Simulation summary

Task: estimate the rev-vdW-DF2 result for the dissociation of adsorbed NH3 into NH2* and H* on Ru(0001) bearing 1.3 1,5-cyclooctadiene per nm² (1.59 nm² cell, cod: 1,5-cyclooctadiene) (remark: this method missed its lab check on clean surfaces' barriers; any barrier to entering the layer is left out).
Answer: energy of the transition state relative to the gas-phase reactant 0.24 eV